cobalt monosilicide (space group Pnma, orthorhombic), +2.4% biaxial strain in the (001) plane by PBEsol+DMFT -> largest local d moment surviving at long times in the paramagnet 0.223 μ_B, largest instantaneous d-shell magnetic moment 1.349 μ_B, quasiparticle mass enhancement 1/Z 1.487
CoInCu2Se4 (space group I-42m, tetragonal) by PBEsol+DMFT -> largest local d moment surviving at long times in the paramagnet 1.875 μ_B, largest instantaneous d-shell magnetic moment 2.112 μ_B
FeGa2Si (space group P63/mmc), -3.6% biaxial strain in the (0001) plane by PBEsol+DMFT -> largest local d moment surviving at long times in the paramagnet 0.151 μ_B, largest instantaneous d-shell magnetic moment 1.614 μ_B, quasiparticle mass enhancement 1/Z 1.175
CuSrO2 (space group Cmcm, orthorhombic) by PBEsol+DMFT -> largest local d moment surviving at long times in the paramagnet 0.928 μ_B, largest instantaneous d-shell magnetic moment 0.973 μ_B
W2MoAl (space group P42/mmc) by PBEsol+DMFT -> largest local d moment surviving at long times in the paramagnet 0.054 μ_B, largest instantaneous d-shell magnetic moment 1.746 μ_B, quasiparticle mass enhancement 1/Z 1.034
TiLiKRbOF5 (space group Imm2, orthorhombic) by PBEsol+DMFT -> largest local d moment surviving at long times in the paramagnet 0.047 μ_B, largest instantaneous d-shell magnetic moment 1.113 μ_B
Fe2Pb2OS2F2 (space group I4/mmm, tetragonal), -3% biaxial strain in the (001) plane, other dimensions held by PBEsol+DMFT -> largest local d moment surviving at long times in the paramagnet 3.734 μ_B, largest instantaneous d-shell magnetic moment 3.774 μ_B
PtSn2NbS8 (space group P2/m, monoclinic) by PBEsol+DMFT -> largest local d moment surviving at long times in the paramagnet 0.457 μ_B, largest instantaneous d-shell magnetic moment 1.684 μ_B, quasiparticle mass enhancement 1/Z 1.290
TaVAu10 (space group Imm2) by PBEsol+DMFT (remark: not the ground state) -> largest local d moment surviving at long times in the paramagnet 2.515 μ_B, largest instantaneous d-shell magnetic moment 2.952 μ_B
paramontroseite vanadium dioxide by PBEsol+DMFT -> largest local d moment surviving at long times in the paramagnet 0.707 μ_B, largest instantaneous d-shell magnetic moment 1.586 μ_B, quasiparticle mass enhancement 1/Z 2.138
HfTi2O (space group Cmmm) by PBEsol+DMFT -> largest local d moment surviving at long times in the paramagnet 0.076 μ_B, largest instantaneous d-shell magnetic moment 1.589 μ_B, quasiparticle mass enhancement 1/Z 1.134
RuTi (space group R-3m) by PBEsol+DMFT -> largest local d moment surviving at long times in the paramagnet 0.016 μ_B, largest instantaneous d-shell magnetic moment 1.555 μ_B, quasiparticle mass enhancement 1/Z 1.116
RuNiSrGe2 (space group I-4m2, tetragonal) by PBEsol+DMFT -> largest local d moment surviving at long times in the paramagnet 0.052 μ_B, largest instantaneous d-shell magnetic moment 1.444 μ_B, quasiparticle mass enhancement 1/Z 1.124
PdCo4Ni (space group P2/m, monoclinic) by PBEsol+DMFT -> largest local d moment surviving at long times in the paramagnet 1.035 μ_B, largest instantaneous d-shell magnetic moment 1.706 μ_B, quasiparticle mass enhancement 1/Z 2.633
SnNiF6 (space group R-3, rhombohedral) by PBEsol+DMFT -> largest local d moment surviving at long times in the paramagnet 1.930 μ_B, largest instantaneous d-shell magnetic moment 1.948 μ_B
MnCaAs (space group P4/nmm, tetragonal) by PBEsol+DMFT -> largest local d moment surviving at long times in the paramagnet 3.160 μ_B, largest instantaneous d-shell magnetic moment 3.377 μ_B
MnCo2In3 (space group P4/mmm) by PBEsol+DMFT -> largest local d moment surviving at long times in the paramagnet 3.144 μ_B, largest instantaneous d-shell magnetic moment 3.367 μ_B
WVHf2 (space group Fm-3m, cubic), on the lattice of Nb2VW by PBEsol+DMFT -> largest local d moment surviving at long times in the paramagnet 1.908 μ_B, largest instantaneous d-shell magnetic moment 2.527 μ_B
Hf2Mo (space group Cmcm) by PBEsol+DMFT -> largest local d moment surviving at long times in the paramagnet 0.164 μ_B, largest instantaneous d-shell magnetic moment 1.722 μ_B, quasiparticle mass enhancement 1/Z 1.062
Zr3Nb (space group Pmm2, orthorhombic), on the lattice of HfZr3 by PBEsol+DMFT -> largest local d moment surviving at long times in the paramagnet 0.253 μ_B, largest instantaneous d-shell magnetic moment 1.813 μ_B, quasiparticle mass enhancement 1/Z 1.062
hexagonal Mn3Ge, +2.4% biaxial strain in the (0001) plane by PBEsol+DMFT -> largest local d moment surviving at long times in the paramagnet 3.299 μ_B, largest instantaneous d-shell magnetic moment 3.517 μ_B
GaCoFeTi (space group F-43m, cubic) by PBEsol+DMFT -> largest local d moment surviving at long times in the paramagnet 0.123 μ_B, largest instantaneous d-shell magnetic moment 1.665 μ_B, quasiparticle mass enhancement 1/Z 1.437
Al9CuMoW (space group P312, trigonal) by PBEsol+DMFT -> largest local d moment surviving at long times in the paramagnet 0.379 μ_B, largest instantaneous d-shell magnetic moment 1.782 μ_B, quasiparticle mass enhancement 1/Z 1.129
RhMnCaAsP (space group Imm2, orthorhombic) by PBEsol+DMFT -> largest local d moment surviving at long times in the paramagnet 0.647 μ_B, largest instantaneous d-shell magnetic moment 2.080 μ_B, quasiparticle mass enhancement 1/Z 1.509